Computed values

We ran r²SCAN+rVV10 on MoF<sub>6</sub>(ads) on clean Pd(111) (adsorbed without dissociation, 0.95/nm²) and found that its net charge of the adsorbed species by Bader partitioning is -0.55 e and its ΔΦ is 0.68 eV.

When atomic I adsorbed on Ru(0001) precovered with 11.8 F per nm² (1.02 nm² cell) is calculated with rev-vdW-DF2, the net charge of the adsorbed species by Bader analysis is 0.17 e, the Δφ on adsorption is -0.32 eV and the highest unscaled harmonic adsorbate frequency ω<sub>max</sub> is 148 cm-1.

We ran rev-vdW-DF2 on adsorbed cyclo-C(CH<sub>2</sub>CH<sub>2</sub>)CHCHCHCH on the (100) surface of iridium and found that its net charge of the adsorbed species by Bader analysis is -0.23 e, its ΔWF on adsorption, 1.19 nm² per adsorbate is -1.10 eV and its highest unscaled harmonic adsorbate frequency ω<sub>max</sub> is 3063 cm-1.

We ran rev-vdW-DF2 on atomic I adsorbed on Rh(111) precovered with 9.9 CO per nm² (1.01 nm² cell) and found that its net charge of the adsorbed species by Bader analysis is 0.13 e, its Δφ on adsorption is -0.44 eV and its highest unscaled harmonic adsorbate frequency ω<sub>max</sub> is 128 cm-1.

When OH on C<sub>6</sub>H<sub>6</sub>-precovered Mo(110) (1.7 C<sub>6</sub>H<sub>6</sub>/nm²) (A = 1.75 nm²) is calculated with rev-vdW-DF2, the net charge of the adsorbed species by Bader analysis is -0.65 e, the Δφ on adsorption is -0.14 eV and the highest unscaled harmonic adsorbate frequency ω<sub>max</sub> is 3624 cm-1.

We ran rev-vdW-DF2 on Hf(cyclo[C(CH2)CHCHCHCH])(CH3O)(MeCp)(CH3) adsorbed on Hf/N-terminated HfN(100) (remark: an adsorbate's ring lies on the surface, and has nearly left its metal) and found that its net charge of the adsorbed species by Bader analysis is -1.46 e, its ΔWF on adsorption, 1.54 nm² per adsorbate is -0.05 eV and its highest unscaled harmonic adsorbate frequency ω<sub>max</sub> is 3158 cm-1.

When RuH<sub>2</sub>(PF<sub>3</sub>)<sub>4</sub> on Al-terminated RuAl(100) with 14.9 preadsorbed Al atoms per nm² (A = 1.61 nm²) is calculated with rev-vdW-DF2 (remark: the layer is metastable), the net charge of the adsorbed species by Bader analysis is -0.17 e, the Δφ on adsorption is -0.02 eV and the highest unscaled harmonic adsorbate frequency ω<sub>max</sub> is 1879 cm-1.

When CH<sub>3</sub> on Si-terminated NiSi<sub>2</sub>(111) with 15.6 preadsorbed Si atoms per nm² (A = 1.15 nm²) is calculated with rev-vdW-DF2 (remark: the surface itself rearranges; the layer rearranges into a lower form than its reference), the net charge of the adsorbed species by Bader analysis is -0.62 e, the Δφ on adsorption is -0.46 eV and the highest unscaled harmonic adsorbate frequency ω<sub>max</sub> is 3025 cm-1.

When AlCl3 adsorbed on Al/Ni-terminated NiAl(110) precovered with 2.4 acac per nm² (1.64 nm² cell, acac: acetylacetonate) is calculated with rev-vdW-DF2, the net charge of the adsorbed species by Bader analysis is -0.36 e, the Δφ on adsorption is 0.50 eV and the highest unscaled harmonic adsorbate frequency ω<sub>max</sub> is 443 cm-1.

When RuCp2/Co(0001) (clean surface) (adsorbed without dissociation, 1.19/nm²) is calculated with r²SCAN+rVV10 (remark: partly dissociated, with a bond stretched by over 18%; at best metastable, as a reacted form is lower in r2SCAN+rVV10), the net charge of the adsorbed species by Bader partitioning is -0.76 e, the ΔΦ is -1.68 eV and the magnitude of the net Hirshfeld spin moment on the adsorbate is 0.14 μ_B.

When atomic Cl adsorbed on Ru/Si-terminated CsCl-type RuSi(110) precovered with 3.1 Cl per nm² (0.97 nm² cell) is calculated with rev-vdW-DF2, the net charge of the adsorbed species by Bader analysis is -0.53 e, the Δφ on adsorption is -0.08 eV and the highest unscaled harmonic adsorbate frequency ω<sub>max</sub> is 208 cm-1.

We ran r²SCAN+rVV10 on CF3 adsorbed on bare monoclinic HfO2(-111) (coverage 0.76 per nm², intact) and found that its net charge of the adsorbed species by Bader partitioning is 0.54 e, its shift in the local vacuum level above the surface upon adsorption is 0.11 eV and its magnitude of the net Hirshfeld spin moment on the adsorbate is 0.01 μ_B.

We ran r²SCAN+rVV10 on SiMe4 adsorbed on bare rutile SnO2(110) (coverage 0.78 per nm², intact) and found that its net charge of the adsorbed species by Bader partitioning is 0.15 e and its shift in the local vacuum level above the surface upon adsorption is -0.91 eV.

We ran r²SCAN+rVV10 on SiH3(NMe2) adsorbed on graphite(0001) (coverage 0.77 per nm², intact) and found that its net charge of the adsorbed species by Bader partitioning is 0.01 e and its ΔΦ is -0.04 eV.

We ran rev-vdW-DF2 on Si<sub>2</sub>H<sub>6</sub> on silicon-terminated tetragonal MoSi<sub>2</sub>(112) with a pre-existing PF<sub>3</sub> coverage of 4.0 per nm² (A = 1.24 nm²) (remark: the surface itself rearranges; the layer rearranges into a lower form than its reference; an adsorbed state may be short-lived; the layer has a lower arrangement that the search missed; the search may have missed a lower arrangement of the layer) and found that its net charge of the adsorbed species by Bader analysis is 0.10 e, its Δφ on adsorption is -0.41 eV and its highest unscaled harmonic adsorbate frequency ω<sub>max</sub> is 2200 cm-1.

When SiCl<sub>4</sub> on PtSi(011) (axes b < a < c), Si termination, precovered with 17.7 Pt per nm² (A = 1.58 nm²) is calculated with rev-vdW-DF2, the net charge of the adsorbed species by Bader analysis is 0.07 e, the Δφ on adsorption is -0.48 eV and the highest unscaled harmonic adsorbate frequency ω<sub>max</sub> is 594 cm-1.